- (100) InGa$_{2}$As$_{3}$ surface [Imm2], 4.1 Å film: HSE06@PBE theoretical lowest direct bandgap 2.321 eV
- PdCo$_{5}$ [P$\bar{6}$m2], $\mathrm{Fe_{Co}}$ (site 3 of 3), 20% Fe: r²SCAN density of states within about 0.4 eV of the Fermi energy 0.797 states/eV per atom, spin polarisation near the Fermi level -65.90 %, net spin magnetization integrated over the cell 10.35 μB, largest on-site spin moment 2.917 μB
- W$_{3}$GeSi$_{5}$ [Fmm2], $\mathrm{Ga_{Si}}$ (next to 3 Ge, 2 Si and 5 W), 1 in 15: GGA-PBE substitution energy 0.5 eV
- Ga$_{3}$N$_{2}$P [P3m1]: LAK density of states within about 0.4 eV of the Fermi energy 0.034 states/eV per atom
- (110) ZrTi$_{2}$N$_{3}$ surface [I4/mmm], 6.5 Å film: PET-MAD-S 1.6 (machine-learned potential) γ$_{surf}$ 1.3 J/m^2
- rock salt sodium bromide, neutral $\mathrm{O_{i}}$, 32-atom cell, Na-rich: LDA (remark: doubtful: it includes the strain energy of another functional's geometry) energy of formation 0.3 eV
- Li2PbGeS4 [I-42m], (100) surface, 13.0 Å film: GGA-PBEsol theoretical lowest direct bandgap 2.087 eV
- (0001) phenacite-type germanium nitride surface, 7.7 Å film: PBE0@PBE ionization potential 7.1 eV
- NbMoSe$_{4}$ [P$\bar{6}$m2], neutral $\mathrm{Va_{Mo}}$, 24-atom cell, from the pure elements: r2SCAN+rVV10 (remark: doubtful: it includes the strain energy of another functional's geometry) energy of formation 5.5 eV
- FeB-type titanium monosilicide [Pnma], neutral $\mathrm{O_{i}}$, 32-atom cell: r²SCAN density of states within about 0.4 eV of the Fermi energy 0.426 states/eV per atom
- Hf2SSe3 [P3m1], P substituting for S, 1 in 4: r2SCAN+D3(BJ) (remark: doubtful) net spin magnetization integrated over the cell 0.222 μB, largest on-site spin moment 0.031 μB
- Fe$_{3}$CoB$_{2}$ [Fmm2]: MACE-MPA-0 (machine-learned potential) average volume per atom 9 Å³ per atom
- fluorite-type CoSi2 [Fm-3m], (111) surface, 9.2 Å film: optB86b-vdW (remark: doubtful: it includes the strain energy of another functional's geometry) γ$_{surf}$ 1.8 J/m^2
- 3R-WS2 [R3m], sheet, 4 layers: GGA-PBE theoretical lowest direct bandgap 1.692 eV; vs measured: bulk WS2 (3R, R3m): smallest direct gap 2.06 eV (77 K, A exciton transition energy, exciton binding not added)
- CoNiCu$_{4}$ [R$\bar{3}$m], neutral $\mathrm{Ni_{Co}}$, 24-atom cell: GGA-PBE density of states within about 0.4 eV of the Fermi energy 0.985 states/eV per atom, spin polarisation near the Fermi level -35.65 %, net spin magnetization integrated over the cell 5.431 μB, largest on-site spin moment 1.637 μB
- NdMn$_{6}$SiGe$_{5}$ [P$\bar{6}$m2]: MACE-MPA-0 (machine-learned potential) average volume per atom 15 Å³ per atom
- MgZn$_{2}$O$_{3}$ [P31m], neutral $\mathrm{Va_{Zn}}$ (site 2 of 2), 36-atom cell, from the pure elements: GGA-PBE (remark: doubtful: it includes the strain energy of another functional's geometry) energy of formation 6.2 eV
- (110) FePtNi$_{2}$ surface [Imma], 8.5 Å film: GGA-PBEsol γ$_{surf}$ 2.1 J/m^2
- Cd3SSeTe [P3m1], Cd_i (q = 0), -1.5% biaxial strain in the (0001) plane of the ordered structure, 24-atom supercell, referenced to the pure elements: GGA-PBEsol energy of formation 1.8 eV
- (001) TiAl$_{2}$ surface [Cmcm], 5.6 Å film: GGA-PBEsol work function Φ 4.2 eV
- (100) ordered In$_{0.75}$Ga$_{0.25}$Te$_{0.5}$Se$_{0.5}$ surface [C2], 8.1 Å film: r²SCAN mean distance to the closest neighbouring atom 2.628 Å, extent of the slab's atomic coordinates along the surface normal 7.297 Å, shortest interatomic distance 2.440 Å
- CeFeSi [P4/nmm]: GGA-PBEsol net spin moment 0.0 Bohr magnetons per atom
- (110) pyrite-type nickel disulfide surface, 3.9 Å film: r²SCAN (remark: doubtful: it includes the strain energy of another functional's geometry) γ$_{surf}$ 0.6 J/m^2
- (100) CoNiGeSi surface [P2$_{1}$], 4.6 Å film: SevenNet-l3i5 (machine-learned potential) γ$_{surf}$ 1.0 J/m^2
- (11$\bar{2}$0) NaYbS$_{2}$ surface [R$\bar{3}$m], 7.8 Å film: HSEsol (remark: 4f levels left out) ionization potential 5.8 eV
- Sc3AlN4 [P21/m], (010) surface, 4.6 Å film: GGA-PBEsol ionization potential 3.6 eV
- ScTaMo4 [F-43m]: revPBE density of states within about 0.4 eV of the Fermi energy 0.582 states/eV per atom
- ordered Zr$_{0.5}$Ti$_{0.5}$O$_{2}$ [Pnc2], neutral $\mathrm{Ti_{Zr}}$, 24-atom cell: GGA-PBEsol average outward movement of the atoms coordinating the defect site -0.092 Å, largest atomic shift in the host crystal 0.154 Å
- CZTS [I$\bar{4}$], neutral $\mathrm{Sn_{i}}$, 32-atom cell, from the pure elements: GGA-PBEsol energy of formation 2.3 eV
- RuIr [P4/mmm]: PET-OMat-S (machine-learned potential) formation energy from the elements 0.0 eV/atom
- 6R-lead iodide [R$\bar{3}$m]: HSE06 theoretical bandgap energy 2.9 eV; vs measured: PbI2 (hexagonal, P-3m1): band gap 2.3 eV (300 K, direct)
- (100) CaPd$_{2}$As$_{2}$ surface [I4/mmm], 8.6 Å film: WC (remark: doubtful) density of states within about 0.2 eV of the Fermi energy 0.456 states/eV per atom